First-principles data

Within Boltzmann equation in r2SCAN, wurtzite-stannite MnCu₂GeS₄ is found to have a share of the lattice thermal conductivity that is tunnelling between modes at 300 K by the Boltzmann equation in r2SCAN of 2.91 % and a mean width of the phonons, as a share of their frequency, at 300 K by the Boltzmann equation in r2SCAN of 2.83 %.
Zn4SeS3 (R3m) was studied in Boltzmann equation in r2SCAN, where its share of the lattice thermal conductivity that is tunnelling between modes at 300 K by the Boltzmann equation in r2SCAN equals 1.54 %, its ratio of the best direction's lattice thermal conductivity to the worst's at 300 K by the Boltzmann equation in r2SCAN equals 1.13, its lattice thermal conductivity in its worst direction at 300 K by the Boltzmann equation in r2SCAN equals 17.17 W/(m K), its mean width of the phonons, as a share of their frequency, at 300 K by the Boltzmann equation in r2SCAN equals 1.69 % and its mean lattice thermal conductivity in r2SCAN at 300 K equals 18.7 W/(m K).